{"formula": "monoclinic IrSbP", "sg": "P2_1/c, no. 14", "xc": "r²SCAN", "vibrational free energy (50 K) [meV/atom]": 42, "vibrational free energy (100 K) [meV/atom]": 39, "vibrational free energy (200 K) [meV/atom]": 25, "vibrational free energy (298 K) [meV/atom]": 2, "vibrational free energy (600 K) [meV/atom]": -112, "vibrational free energy (1000 K) [meV/atom]": -322}